First-principles data

1. triclinic Ca2B8O15 [P-1]: r²SCAN cell volume per atom 10.6 A^3/atom
2. tetragonal TiNb2Zn [P4mm]: r²SCAN cell volume per atom 16.8 A^3/atom
3. hexagonal Zr3Ni2IrAl3 [P-62m]: r²SCAN cell volume per atom 16.5 A^3/atom
4. hexagonal Gd3NiAlS7 [P6_3]: r²SCAN cell volume per atom 20.7 A^3/atom